Simulation summary

[GGA-PBEsol] LiCaScF6 in P3: incompressibility = 93 GPa
[r²SCAN] ordered Mg0.5Zn0.5O in Cmmm, orthorhombic, -1.5% (001) biaxial strain: cell length a = 7.650 angstrom, b lattice parameter = 7.663 angstrom, cell length c = 3.320 angstrom, mass density = 4.153 g/cm^3, average nearest-neighbour interatomic distance = 1.941 angstrom, shortest O–neighbor distance in the first coordination shell = 1.932 angstrom
[MACE-MPA-0 (machine-learned potential)] Ta2W2Mo in I4mm, tetragonal: second-order elastic constant C44 = 88.94 GPa, polycrystalline Poisson's ratio ν (Hill average) = 0.342, polycrystalline P-wave velocity = 5.274 km s⁻¹, transverse sound velocity v_t of the polycrystalline aggregate = 2.587 km s⁻¹, Debye temperature from elastic wave velocities = 338.1 K
[HSE] SrMg6In2 in P4/mmm, tetragonal: incompressibility = 36 GPa
[PET-OMAD-S (machine-learned potential)] BaPdGaSi2 in I4mm: formation energy = -0.56 eV per atom
[r2SCAN+D3(BJ)] Cs2NaAlBrF5 in I4mm, tetragonal: one-third of the trace of the high-frequency dielectric tensor = 2.304, n_avg (long-wavelength limit, mean over directions) = 1.518, birefringence Δn (n_e − n_o) = -0.026
[WC] ordered Mg0.5Zn0.5Se0.5Te0.5 in R3m, rhombohedral: theoretical E_g (direct) = 1.433 eV
[HSE12] Zr3Ga5 in Pmmm, orthorhombic: lowest zone-center optical phonon frequency (negative if imaginary) = 93.99 cm⁻¹
[r2SCAN+SOC] Pb2GeSn in P3m1: density of electronic states g(E) within roughly 0.2 eV on either side of the Fermi level = 0.174 states/eV per atom
[SCAN+rVV10] CeFeGe3 in I4mm, tetragonal, 7.5 GPa: volume = 16.5 Å³/atom
[GGA-PBEsol] Cu2CdTiS2Se2 in Fmm2, orthorhombic: Voigt–Reuss–Hill shear modulus = 16.45 GPa, isotropic Young's modulus in the Voigt–Reuss–Hill (VRH) scheme = 46.01 GPa, polycrystalline Poisson's ratio ν (Hill average) = 0.398, polycrystalline P-wave velocity = 4.394 km s⁻¹, transverse sound velocity v_t of the polycrystalline aggregate = 1.808 km s⁻¹
[GGA-PBEsol] γ-MgH2, relaxed from Pca21 (remark: doubtful): isotropically averaged linear thermal expansion coefficient (TEC) at 300 K = 5.832 ppm/°C, Grüneisen coefficient at a temperature of 300 K = 0.426
[r²SCAN] beta-Ti3Au in Pm-3n: electron-phonon coupling constant λ = 0.417, 300 K electron mean free path = 3.351 nm
[N12] Ga2AlNP2 in Imm2, orthorhombic, -1% (001) biaxial strain: elastic strain energy = 1.828 meV atom⁻¹, ⟨σ_∥⟩ (tension positive) = -1.759 GPa
[r²SCAN] CaYIr4 in F-43m, cubic: volume = 17.8 Å³/atom
[r2SCAN+D3(BJ)-ATM] KCuO in Cmcm, orthorhombic: formation energy = -1.07 eV per atom
[LDA (VWN)] Ag3Pd in I4/mmm, tetragonal: density of electronic states g(E) within roughly 0.2 eV on either side of the Fermi level = 0.293 states/eV per atom, average band velocity magnitude at E_F = 10.09 10⁵ m/s
[LDA] SbRh3 in Pm-3m, cubic, -2.4% (001) biaxial strain (remark: without LO-TO splitting): highest optical phonon frequency at Γ = 257 cm⁻¹
[optB88-vdW] In2GaP3 in I-4m2, at 1 GPa: theoretical E_gap = 0.60 eV
[GFN1-xTB (tight binding)] Ga3AlBP5 in Imm2, orthorhombic: volume = 20.1 Å³/atom